Simulation summary

TASK on r²SCAN geometries run on ZnO (P63mc) with Br on 2.78% of the O sites (1.2×10²¹ cm⁻³), periodic array of neutral dopants, at the undoped r2SCAN lattice, no spin-orbit coupling (remark: the same calculation in HSE06 missed its lab check) finished: Fermi energy referenced to the VBM = 3.157 eV, increase in the optical absorption threshold energy = 1.231 eV, electron optical mass = 0.458 m_0, bare plasma energy = 1.88 eV
DFT (r2SCAN) run on β-Ga2O3 (C2/m) with Zr on 1.67% of the Ga sites (6.3×10²⁰ cm⁻³), periodic array of neutral dopants, site beside 6 O, at the undoped r2SCAN lattice, no spin-orbit coupling (remark: the same calculation in HSE06 missed its lab check) finished: Fermi energy referenced to the VBM = 3.839 eV, increase in the optical absorption threshold energy = 0.882 eV, electron optical mass = 0.395 m_0, bare plasma energy = 1.49 eV
TASK on r²SCAN geometries run on F-43m SiGe host with phosphorus incorporated at 1.56% of the silicon lattice positions (3.7×10²⁰ cm⁻³), ordered alloy, periodic array of neutral dopants, at the undoped r2SCAN lattice, no spin-orbit coupling (remark: the same calculation in HSE06 missed its lab check) finished: Fermi energy referenced to the VBM = 1.217 eV, electron optical mass = 0.337 m_0, bare plasma energy = 1.22 eV
LAK on r²SCAN geometries run on Si3Ge (P-4m2) doped to a level of 2.5×10²⁰/cm³ by replacing 2.08% of its Ge with P, ordered alloy, periodic array of neutral dopants, at the undoped r2SCAN lattice, no spin-orbit coupling (remark: the same calculation in HSE06 missed its lab check; the sampled k-points may miss some valleys) finished: Fermi energy referenced to the VBM = 1.126 eV, electron optical mass = 0.458 m_0, bare plasma energy = 0.869 eV
DFT (r2SCAN) run on In2O3 (Ia-3) doped with tantalum to 9.5×10²⁰ cm⁻³ (3.12% of the indium sites), periodic array of neutral dopants, site beside 6 O, at the undoped r2SCAN lattice, site symmetry 2, no spin-orbit coupling (remark: the same calculation in HSE06 missed its lab check; another form is close in energy, and other methods may prefer it) finished: Fermi energy referenced to the VBM = 3.312 eV, increase in the optical absorption threshold energy = 1.690 eV, electron optical mass = 0.505 m_0, bare plasma energy = 2.28 eV
LAK on r²SCAN geometries run on P6₃mc phase of ZnO with 2.08% of its oxygen atoms replaced by hydrogen (8.8×10²⁰ cm⁻³), periodic array of neutral dopants, at the undoped r2SCAN lattice, site symmetry 3m, no spin-orbit coupling (remark: the same calculation in HSE06 missed its lab check; another form is close in energy, and other methods may prefer it) finished: Fermi energy referenced to the VBM = 2.505 eV, increase in the optical absorption threshold energy = 1.158 eV, electron optical mass = 0.481 m_0, bare plasma energy = 1.59 eV
LAK on r²SCAN geometries run on F-43m GaAs host with silicon incorporated at 3.7% of the gallium lattice positions (8.1×10²⁰ cm⁻³), periodic array of neutral dopants, at the undoped r2SCAN lattice, no spin-orbit coupling (remark: the same calculation in HSE06 missed its lab check; the sampled k-points may miss some valleys) finished: Fermi energy referenced to the VBM = 1.933 eV, increase in the optical absorption threshold energy = 0.562 eV, electron optical mass = 0.219 m_0, bare plasma energy = 2.26 eV
TASK on r²SCAN geometries run on ZnO:Ga (P63mc, [Ga] = 1.2×10²¹ cm⁻³, 2.78% of Zn sites), periodic array of neutral dopants, at the undoped r2SCAN lattice, no spin-orbit coupling (remark: the same calculation in HSE06 missed its lab check) finished: Fermi energy referenced to the VBM = 3.104 eV, increase in the optical absorption threshold energy = 1.177 eV, electron optical mass = 0.459 m_0, bare plasma energy = 1.88 eV
DFT (r2SCAN) run on Si3Ge (P-4m2) with a substitutional Bi concentration of 2.5×10²⁰/cm³ (0.694% of Si lattice sites), ordered alloy, periodic array of neutral dopants, site beside 2 Si and 2 Ge, at the undoped r2SCAN lattice, site symmetry mm2, no spin-orbit coupling (remark: the same calculation in HSE06 missed its lab check; another form is close in energy, and other methods may prefer it; the sampled k-points may miss some valleys) finished: Fermi energy referenced to the VBM = 0.792 eV, electron optical mass = 0.439 m_0, bare plasma energy = 0.888 eV
DFT (r2SCAN) run on SnO2 (P42/mnm) with As on 4.17% of the Sn sites (1.1×10²¹ cm⁻³), periodic array of neutral dopants, at the undoped r2SCAN lattice, no spin-orbit coupling (remark: the same calculation in HSE06 missed its lab check; the Fermi level is uncertain) finished: Fermi energy referenced to the VBM = 2.654 eV, increase in the optical absorption threshold energy = 1.059 eV
DFT (r2SCAN) run on ZnO:Nb (P63mc, [Nb] = 1.2×10²¹ cm⁻³, 2.78% of Zn sites), periodic array of neutral dopants, at the undoped r2SCAN lattice, site symmetry m, no spin-orbit coupling (remark: the same calculation in HSE06 missed its lab check; another form is close in energy, and other methods may prefer it; dopant states pin the Fermi level, so the carrier count is an estimate) finished: Fermi energy referenced to the VBM = 2.565 eV, increase in the optical absorption threshold energy = 1.490 eV
LAK on r²SCAN geometries run on R3m InGaZnO4 with Si substituted for 4% of the In atoms (4.9×10²⁰ cm⁻³), crystal with Ga and Zn in separate layers, periodic array of neutral dopants, at the undoped r2SCAN lattice, no spin-orbit coupling (remark: the same calculation in HSE06 missed its lab check) finished: Fermi energy referenced to the VBM = 2.691 eV, increase in the optical absorption threshold energy = 0.715 eV, electron optical mass = 0.362 m_0, bare plasma energy = 1.37 eV